Simulation summary

Formula, Space group, Functional, ε1 at 633 nm, ε″(633 nm)
Y2Rh4Ge3Sb, P-4m2, r2SCAN meta-GGA, -3.4, 16
BaMg2In3, P63/mmc, r2SCAN meta-GGA, -13, 16
CuPd5Mg6, Immm, r2SCAN meta-GGA, -11, 6.1
AuIrRh2, P4/mmm, r2SCAN meta-GGA, -26, 30
Ga2PtY5, I4/mcm, r2SCAN meta-GGA, -5.5, 15
Pd2Ca4N, I4/mmm, r2SCAN meta-GGA, -2.1, 21
MnNi2Rh, I-4m2, r2SCAN meta-GGA, -8.1, 34
CuCo2La, R-3m, r2SCAN meta-GGA, -2.1, 21
Sn3AuAs2, Immm, r2SCAN meta-GGA, -29, 30
Mo4W4V3, C2/m, r2SCAN meta-GGA, -1.1, 26
ZnHgF6, P-1, r2SCAN meta-GGA, 3.0, 5.8
BiPd8P2, C2/m, r2SCAN meta-GGA, -2.5, 16